{"compound": "MoW3Pt8", "space_group": "Immm", "method": "EAM (force field)", "transverse speed of sound in a polycrystal [km/s]": 1.637, "elastic Debye temperature [K]": 216.7}
{"compound": "SnMg4Te4Se", "space_group": "Cm, #8", "method": "PET-OMat-S (machine-learned potential)", "transverse speed of sound in a polycrystal [km/s]": 1.343, "elastic Debye temperature [K]": 138.4}